Calculated properties

LDA predicts that SnCd₂Se₂S₂ in Fmm2 has an energy relative to the composition-weighted average of Cd₂SnSe₄ and Cd₂SnS₄ in their I4̄2m forms of 0.170 meV atom⁻¹.